When MgFeP2O7 (No. 2) is calculated with r²SCAN+U, the field gradient Vzz (Mg) is -1.17 ×10²¹ V/m², the field gradient's asymmetry (Mg) is 0.54, the quadrupole coupling size (Mg) is 5.61 MHz, the highest NQR line (Mg) is 1.60 MHz, the field gradient Vzz (Fe) is 15.3 ×10²¹ V/m² and the field gradient's asymmetry (Fe) is 0.63. When Li2SrNpCl8 (No. 10) is calculated with r²SCAN+U, the field gradient Vzz (Li) is -0.051 ×10²¹ V/m², the field gradient's asymmetry (Li) is 0.95, the quadrupole coupling size (Li) is 0.049 MHz, the highest NQR line (Li) is 0.028 MHz, the field gradient Vzz (Sr) is -5.83 ×10²¹ V/m² and the field gradient's asymmetry (Sr) is 0.94.